{"compound": "In₂Ga₃P₄As", "space_group": "Cm", "method": "hybrid DFT (HSE06)", "calculated band gap [eV]": 1.69}